DFT results

With RPBE-D3//r²SCAN+rVV10, we obtain for butanal adsorbed on amorphous SiO2 with 4.1 F per nm² (coverage 0.69 per nm², reacted: its O on 1 Si, 1 of its C on 1 O, inserted into a surface bond, and in the surface 1 Si-O bond opened) (remark: not checked against measurements; one small patch, and a learned potential made the glass; the surface is metastable, as it has a lower form; other products may be lower) a ΔE_ads, reactive, from the gas phase (exothermic < 0) of -0.84 eV.